Relaxed structures from a DFT study of the reaction Si2H6* → SiH3SiH2* + H* on Si-terminated tetragonal WSi2(112) precovered with 6.4 Br per nm²

They can include metastable forms and reference structures, such as a clean host or a free molecule. Learned potentials proposed many of the starting structures, and made any amorphous part.

A slab (Br8Si60W24), relaxed in rev-vdW-DF2 with the first 48 atoms held:
92
Lattice="12.8777 0 0 -3.2607 9.6582 0 0 0 27.5" pbc="T T F"
Si 3.079 3.092 6
Si 9.518 3.092 6
Si -0.154 6.311 6
Si 6.285 6.311 6
Si 3.051 9.531 6
Si 9.49 9.531 6
Si 5.51 2.3 6.67
Si 11.949 2.3 6.67
Si 2.276 5.519 6.67
Si 8.715 5.519 6.67
Si -0.957 8.739 6.67
Si 5.482 8.739 6.67
W 1.479 1.485 7.322
W 7.918 1.485 7.322
W 4.685 4.705 7.322
W 11.124 4.705 7.322
W 1.451 7.924 7.322
W 7.89 7.924 7.322
Si 3.887 0.671 7.973
Si 10.326 0.671 7.973
Si 0.654 3.89 7.973
Si 7.093 3.89 7.973
Si 3.86 7.109 7.973
Si 10.299 7.109 7.973
Si 3.085 3.098 8.643
Si 9.524 3.098 8.643
Si -0.148 6.317 8.643
Si 6.29 6.317 8.643
Si 3.057 9.537 8.643
Si 9.496 9.537 8.643
W 5.493 2.283 9.294
W 11.932 2.283 9.294
W 2.26 5.503 9.294
W 8.699 5.503 9.294
W -0.973 8.722 9.294
W 5.465 8.722 9.294
Si 1.462 1.468 9.946
Si 7.901 1.468 9.946
Si 4.668 4.688 9.946
Si 11.107 4.688 9.946
Si 1.435 7.907 9.946
Si 7.874 7.907 9.946
Si 3.893 0.676 10.616
Si 10.332 0.676 10.616
Si 0.66 3.896 10.616
Si 7.099 3.896 10.616
Si 3.866 7.115 10.616
Si 10.304 7.115 10.616
W 3.067 3.102 11.258
W 9.532 3.095 11.252
W -0.149 6.296 11.277
W 6.27 6.31 11.271
W 3.055 9.519 11.267
W 9.506 9.54 11.265
Si 5.475 2.298 11.908
Si 11.944 2.296 11.883
Si 8.735 5.511 11.868
Si 2.203 5.563 11.898
Si -0.938 8.74 11.891
Si 5.468 8.723 11.878
Si 1.491 1.505 12.629
Si 4.818 4.639 12.616
Si 7.91 1.45 12.764
Si 11.103 4.662 12.759
Si 1.448 7.91 12.829
Si 7.874 7.896 12.777
W 10.341 0.669 13.117
W 7.164 3.902 13.141
W 10.299 7.129 13.118
W 3.901 0.709 13.186
W 3.916 7.168 13.238
W 0.666 3.827 13.273
Si 9.52 3.031 13.859
Si 6.332 6.252 13.875
Si -0.279 6.49 13.863
Si 3.046 9.496 13.855
Si 9.495 9.475 13.855
Si 2.973 4.796 14.029
Si 11.983 2.124 14.502
Si 5.875 2.157 14.512
Si 8.827 5.533 14.483
Si 5.749 8.688 14.487
Si -0.96 8.83 14.538
Si 2.747 2.522 14.562
Br 0.105 5.053 15.67
Br 3.339 6.369 15.794
Br 11.687 2.02 16.747
Br 8.825 5.503 16.743
Br 5.754 8.715 16.745
Br 6.104 2.095 16.757
Br 2.462 2.525 16.809
Br -0.96 8.507 16.782
